Computed values

We ran GGA-PBEsol on Ga$_{2}$PAs [Cm] and found that its volume is 21.3 Å³ per atom.